DFT results

Task: estimate the rev-vdW-DF2 result for the band of the bend of OH bonded to Si (mixed with the Si-O stretch of OH bonded to Si; one mode per cell) at the reacting site before the step O-Hf(C5H5)(NMe2)(OH)* + H2O → O-Hf(C5H5)(OH)2* + HNMe2 (earlier: HfCp(NMe2)3 binds at O-H and loses NMe2 as HNMe2, then H2O replaces the grafted group's NMe2 with OH, releasing HNMe2) on OH-terminated α-cristobalite SiO2(101) with 4.9 single Si-OH groups per nm² (supercell cross-section 1.6 nm²) (remark: such values missed their lab check in r2SCAN+rVV10).
Answer: harmonic wavenumber 864 cm-1